First-principles data

| compound | space group | case | functional | remark | result |
|---|---|---|---|---|---|
| Ca2InBiN | P4/mmm | neutral calcium on the indium site, 30-atom cell | r2SCAN | - | average displacement of first-nearest-neighbor atoms away from the defect site 0.069 Å; maximum host-atom displacement Δr_max 0.302 Å |
| ordered In0.75Ga0.25Te0.25Se0.75 | Pmn2_1 | neutral gallium on the selenium site (site 3 of 3), 32-atom cell | DD-r²SCANH | - | calculated energy separation between the highest filled and lowest empty states 0.000 eV; maximum spin magnetic moment on a single atom 0.208 μ_B |
| SrAgP(11-20) surface | P6_3/mmc | 8.7 Å film | HISS | - | VBM depth below vacuum 3.90 eV |
| YNbAsO | P4/nmm | - | PBEsol | without LO-TO splitting | highest-frequency Γ mode without LO–TO splitting 496 cm⁻¹ |
| Zr2Si | I4/mcm | Cr substituting for Zr, 25% Cr | WC | - | D(E) averaged from about 0.4 eV below to about 0.4 eV above EF 0.758 states/eV per atom; DOS spin polarization near EF 21.84 %; total spin magnetic moment of the cell 1.412 μ_B; maximum spin magnetic moment on a single atom 1.907 μ_B |
| NiSeS | - | N substituting for S in a sheet, 25% N | PBEsol | - | D(E) averaged from about 0.4 eV below to about 0.4 eV above EF 0.612 states/eV per atom |
| ZrSn3SSe7 | P1 | neutral sulfur on the selenium site (site 1 of 7), 24-atom cell | GW (G0W0@r²SCAN) | doubtful | calculated widest band gap in the vicinity of the Fermi level 0.537 eV; calculated energy separation between the highest filled and lowest empty states 0.537 eV |
| ScCu4Sn | F-43m | - | r2SCAN | - | lattice parameter a 7.051 Å |